At the optB88-vdW//r2SCAN+rVV10 level, the reaction O-H* + Ru(tmm)(CO)3 → O-Ru(CO)3(tmm·H)* (Ru(tmm)(CO)3 = tricarbonyl(trimethylenemethane)ruthenium) at a full inhibitor layer of 1,3-diisopropylimidazol-2-ylidene (bound by IiPr + H* → C9H17N2*; 0.7 per nm²) on methylated a-SiO2 slab modeling SiOCH, bearing 2.8 Si-CH3 groups and 1.4 OH groups per nm² (1.45 nm² supercell) (remark: not checked against measurements; one patch of a glass that a learned potential made; the slab may have a lower form) shows a transition-state energy (relative to the separated reactants) of 1.87 eV, an activation barrier (from the adsorbed state) of 2.63 eV, a shift of the transition-state energy by the inhibitor (inhibited less uninhibited surface, each at its best site) of 1.65 eV and a reaction energy (from the separated reactants to the adsorbed products) of 0.84 eV.

According to transition-state theory on r2SCAN+rVV10, Hf(NO3)4 adsorbed on a full inhibitor layer of bis(dimethylamino)dimethylsilane (bound by SiMe2(NMe2)2 + H* → SiC4H12N* + C2H7N; 1.7 per nm²) on amorphous HfO2 surface with an OH density of 6.7 nm⁻² (1.19 nm² surface unit cell, gas-phase pressure of 10 Pa) (remark: not checked against measurements; one patch of a glass that a learned potential made; with estimated vibrations) has a log10 of the equilibrium fractional coverage by the intact molecule, ignoring reactions (250 °C) of -8.6.

According to transition-state theory on rev-vdW-DF2//r2SCAN+rVV10, bis(cyclopentadienyl)dimethylhafnium adsorbed on a full inhibitor layer of butanal (bound by butanal → C4H7O* + ½ H2; 3.8 per nm²), less one molecule per cell, on clean Ru(0001) (1.57 nm² supercell) (remark: not checked against measurements; the inhibitors move aside, over an unknown barrier; with estimated vibrations) has a Arrhenius activation energy of molecular desorption (250 °C) of 0.66 eV, a log10 of the rate constant of molecular desorption in s⁻¹ (150 °C) of 9.9, a log10 of the rate constant of molecular desorption in s⁻¹ (250 °C) of 11.4 and a log10 of the rate constant of molecular desorption in s⁻¹ (350 °C) of 12.4.

At the optB88-vdW//r2SCAN+rVV10 level, the reaction MoCl5 → MoCl4* + Cl* at a full inhibitor layer of pentanenitrile (bound by BuCN → C5H8N* + ½ H2; 2.8 per nm²), less one molecule per cell, on bare TiN(100) (1.78 nm² cell) (remark: not checked against measurements; an unconfirmed saddle; its electronic state is in doubt) shows a transition-state energy (relative to the separated reactants) of -4.65 eV, an activation barrier (from the adsorbed state) of 0.38 eV and a shift of the transition-state energy by the inhibitor (inhibited less uninhibited surface, each at its best site) of 0.42 eV.

According to transition-state theory on r2SCAN+rVV10, the reaction Hf(OtBu)4 → Hf(OtBu)3* + OtBu* (Hf(OtBu)4 = tetrakis(tert-butoxo)hafnium) at a full inhibitor layer of butanethiol (bound by BuSH → C4H9S* + ½ H2; 6.1 per nm²) on clean W(110) (1.48 nm² surface unit cell, gas-phase pressure of 10 Pa) (remark: not checked against measurements; a surface atom is drawn up, over an unknown barrier; from a constrained structure, not a true saddle; with estimated vibrations) has a log10 of the prefactor of the reaction from the adsorbed state in s⁻¹ (250 °C) of 9.8 and a log10 of the rate constant of the reaction from the adsorbed state in s⁻¹ (250 °C) of -86.2.

At the transition-state theory on r2SCAN+rVV10 level, tricarbonyl(trimethylenemethane)ruthenium adsorbed on a full inhibitor layer of butanethiol (bound by BuSH → C4H9S* + ½ H2; 5.9 per nm²) on bare Cu(100) (1.01 nm² cell, gas at 10 Pa) (remark: not checked against measurements; with estimated vibrations) shows a log10 of the equilibrium fractional coverage by the intact molecule, ignoring reactions (250 °C) of -10.9.